Computed values

crystal & symmetry & functional & computed lowest direct bandgap [eV] & density [g/cm³] & signed distance to the hull of all other phases (positive above) [meV atom⁻¹] \\
\hline
rhombohedral Mg$_2$ZnO$_3$ & R3m & r2SCANh & 3.51 & 3.82 & 84 \\